Calculations on interstitial Pt in sapphire (aluminum oxide) (charge -1, spin 1/2, about C1 symmetry, nucleus: Al with 4 O at 1.77 to 2.00 Å, 2.29 Å from the atom with the most spin) with DD-PBE0 on HSE06 geometries (remark: this charge is never the stable one; the isotropic part lacks core polarization) yield an a_iso(²⁷Al) of 131 MHz and a ²⁷Al anisotropic hyperfine constant b (A∥ = a + 2b) of 6.33 MHz. With hybrid DFT (HSE06), we obtain for W on Al's site in wurtzite AlN in P63mc (charge 0, spin 3/2, about Cs symmetry, nucleus: Al with 4 N at 1.87 to 1.90 Å, 3.18 Å from the atom with the most spin, mean of 2 alike) (remark: the ground state is unsure; the isotropic part lacks core polarization) an a_iso(²⁷Al) of 12.3 MHz and a ²⁷Al anisotropic hyperfine constant b (A∥ = a + 2b) of 0.90 MHz.